- CuAl2 in I4/mcm, free-standing 1.7 nm thick (100) film, 17 atomic layers, both faces Al-terminated and cut 1.09 Å above the next Al layer: RPBE on rescaled r2SCAN geometries electronic density of states at the Fermi energy, N(EF) 0.349 states/(eV atom)
- interstitial H in amorphous In-Ga-Zn oxide (In:Ga:Zn = 1:4:1), 174-atom sample no. 2: HSE06 + transition-state theory with r2SCAN prefactors (remark: a learned potential made the glass; the activation energy is too high, to judge by measurements) log D (base 10, D in cm²/s) at 100 °C with EF pinned at the CBM and trapping in the -1 charge state -19.7, log D (base 10, D in cm²/s) at 200 °C with EF pinned at the CBM and trapping in the -1 charge state -15.9, log D (base 10, D in cm²/s) at 300 °C with EF pinned at the CBM and trapping in the -1 charge state -13.4, log D (base 10, D in cm²/s) at 400 °C with EF pinned at the CBM and trapping in the -1 charge state -11.7
- the gas-phase reaction Si(NMe2)3(NEtMe) → SiH(NMe2)3 + MeN=CHMe: r2SCAN-D4//PBE0-D3(BJ) (remark: not checked against measurements) enthalpy of activation at 298 K (one step) 288.8 kJ mol⁻¹
- gaseous GeH2(SiH3)⁻, singlet, anion of: dihydrido(silyl)germanium: ωB97X-D3(BJ) Ge(center)–H(ligand) distance 1.601 angstrom, Ge–Si interatomic distance 2.407 angstrom, θ(H–Ge–H) 94 °, θ_H-Ge-Si 92 °
- amorphous 1:1:2 indium-gallium-zinc oxide, O atom (bonded to 1 In and 3 Zn at 1.94 to 2.14 Å), sample 4, generated by quenching, no defect introduced: LAK on r2SCAN geometries (remark: such values missed their lab check; a learned potential made the glass) ¹⁷O quadrupolar coupling constant C_Q -1.40 MHz
- ullmannite-type PdSbS in P213, cubic, r2SCAN-relaxed structure: HSE06 + Boltzmann transport with a constant mean free path (remark: not checked against measurements) transverse orbital magnetoresistance Δρ/ρ at Bλ = 100 T nm (averaged over three axes) 1.5 %, transverse orbital magnetoresistance Δρ/ρ at Bλ = 1000 T nm (averaged over three axes) 77 %, ordinary (orbital) longitudinal magnetoresistance averaged over three axes at a field–mean-free-path product of 100 T nm 0.43 %, ordinary (orbital) longitudinal magnetoresistance averaged over three axes at a field–mean-free-path product of 1000 T nm 13 %
- gas-phase ion-pair formation e⁻ + ZrCp(OH) → ZrCp⁺ + OH⁻ + e⁻: r2SCAN-D4//ωB97X-D3(BJ) (remark: not checked against measurements) thermochemical reaction threshold ΔE(0 K) 9.40 eV
- P + Br system (two neutral atoms in free space), most stable electronic state found, E = 0 for the dissociated atoms: scalar-relativistic PBE0 (remark: not checked against measurements) pair potential V(r) at r = 0.5 Å 1067.6 eV, pair potential V(r) at r = 0.6 Å 597.8 eV, pair potential V(r) at r = 0.7 Å 353.8 eV, pair potential V(r) at r = 0.8 Å 224.0 eV, pair potential V(r) at r = 0.9 Å 148.2 eV, pair potential V(r) at r = 1 Å 99.53 eV
- SrPtAs in P63/mmc, hexagonal, r2SCAN-relaxed structure: r2SCAN + SOC + Boltzmann transport with a constant mean free path (remark: not checked against measurements) transverse orbital magnetoresistance Δρ/ρ at Bλ = 100 T nm (averaged over three axes) 0.60 %, transverse orbital magnetoresistance Δρ/ρ at Bλ = 1000 T nm (averaged over three axes) 34 %, ordinary (orbital) longitudinal magnetoresistance averaged over three axes at a field–mean-free-path product of 100 T nm 0.15 %, ordinary (orbital) longitudinal magnetoresistance averaged over three axes at a field–mean-free-path product of 1000 T nm 2.9 %
- Br2 + SiH2(SiH3)2 reaction yielding HBr + SiHBr(SiH3)2 in water, 1 mol dm⁻³ in pure water, undissociated forms, no explicit solvent: ωB97M-V/SMD//B3LYP-D4 (remark: checked against only a few measurements) ΔG at 25 °C -189.7 kJ mol⁻¹, electronic reaction energy -192.0 kJ mol⁻¹
- gas-phase ion-pair formation e⁻ + GaBr3(OMe2) → GaBr3⁻ + Me2O⁺ + e⁻: ωB97M-V//ωB97X-D3(BJ) (remark: not checked against measurements) thermochemical reaction threshold ΔE(0 K) 8.68 eV
- dissociative attachment process e + CH2CN → H⁻ + CHCN in the gas phase, parent molecule: cyanomethyl radical: PBE0-D3(BJ)//ωB97X-D3(BJ) (remark: not checked against measurements) thermochemical reaction threshold ΔE(0 K) 3.68 eV